According to r²SCAN+rVV10, 4Hb-TaS2 (P6_3/mmc, #194) (remark: the magnetic order is undecided) has a magnetization M of 0.00 Bohr magnetons per atom.
At the r2SCAN meta-GGA level, CaAgAs (P-62m, #189) (remark: without scattering by electrons) shows a lattice thermal conductivity along the a axis at 300 K from the Boltzmann transport equation with r2SCAN of 1.49 W/(m K), a BTE-calculated b-direction phonon thermal conductivity κph at 300 K in r2SCAN of 1.49 W/(m K), a c-axis phonon thermal conductivity κph at T = 300 K (Boltzmann transport equation, r²SCAN meta-GGA) of 2.30 W/(m K), an isotopically pure average lattice thermal conductivity at 300 K (r2SCAN, BTE) of 1.77 W/(m K) and a lattice contribution to the thermal conductivity at 300 K, maximized over direction (Boltzmann equation, r2SCAN functional) of 2.30 W/(m K).
At the r2SCAN meta-GGA level, Rb2TiTeO6 (Fm-3m, #225) shows a magnetization M of 0.00 Bohr magnetons per atom.
According to HSE06, on the structure from r²SCAN+U, of the electrons alone, at long wavelengths, Li5Fe3Sb2O10 (P1) has a double refraction of 0.112 and an index of refraction of 1.969.